First-principles data

Within MACE-MPA-0 (machine-learned potential), Sn7S2Se5 [No. 166] is found to have a polycrystalline shear modulus in the Voigt-Reuss-Hill approximation of 19.70 GPa, a Young's modulus (Voigt–Reuss–Hill average) of 52.20 GPa, a c11 of 74.34 GPa, a c12 of 31.31 GPa, a c13 of 42.58 GPa and a c33 of 65.15 GPa. VTi2 [No. 187] was studied in SevenNet-0 (machine-learned potential), where its polycrystalline shear modulus in the Voigt-Reuss-Hill approximation equals 18.60 GPa, its Young's modulus (Voigt–Reuss–Hill average) equals 52.91 GPa, its c11 equals 151.7 GPa, its c12 equals 101.7 GPa, its c13 equals 92.95 GPa and its c33 equals 145.9 GPa. Within PET-OMAD-S (machine-learned potential), marcasite-type RuAs2 is found to have a polycrystalline shear modulus in the Voigt-Reuss-Hill approximation of 99.86 GPa, a Young's modulus (Voigt–Reuss–Hill average) of 244.9 GPa, a Poisson's ratio (Hill) of 0.226, a longitudinal sound speed in the polycrystalline material of 5.811 km/s, a polycrystalline shear wave velocity of 3.456 km/s and a ΘD (elastic) of 446.5 K. SnSiO4 [Cmmm] was studied in rigid-ion Morse (force field), where its polycrystalline shear modulus in the Voigt-Reuss-Hill approximation equals 118.3 GPa, its Young's modulus (Voigt–Reuss–Hill average) equals 308.1 GPa, its Poisson's ratio (Hill) equals 0.302, its longitudinal sound speed in the polycrystalline material equals 8.488 km/s, its polycrystalline shear wave velocity equals 4.521 km/s and its ΘD (elastic) equals 696.2 K. Nb7HfN8 [No. 10] was studied in PET-OMat-S (machine-learned potential), where its polycrystalline shear modulus in the Voigt-Reuss-Hill approximation equals 94.97 GPa and its Young's modulus (Voigt–Reuss–Hill average) equals 255.8 GPa. Within PBEsol, Sr2F3Cl [R3m] is found to have a polycrystalline shear modulus in the Voigt-Reuss-Hill approximation of 18.84 GPa, a Young's modulus (Voigt–Reuss–Hill average) of 49.48 GPa, a c11 of 84.66 GPa, a c12 of 32.68 GPa and a c13 of 26.48 GPa. Within PET-OMat-S (machine-learned potential), Pt3PdGe2Si2 [Pm] is found to have a polycrystalline shear modulus in the Voigt-Reuss-Hill approximation of 52.18 GPa, a Young's modulus (Voigt–Reuss–Hill average) of 140.4 GPa, a Poisson's ratio (Hill) of 0.346, a longitudinal sound speed in the polycrystalline material of 4.370 km/s, a polycrystalline shear wave velocity of 2.123 km/s and a ΘD (elastic) of 281.8 K. Within PET-OMAD-S (machine-learned potential), ordered AlP0.5As0.5 [No. 115] is found to have a polycrystalline shear modulus in the Voigt-Reuss-Hill approximation of 38.49 GPa, a Young's modulus (Voigt–Reuss–Hill average) of 98.80 GPa, a c11 of 137.0 GPa, a c12 of 34.17 GPa, a c13 of 58.57 GPa and a c33 of 108.3 GPa.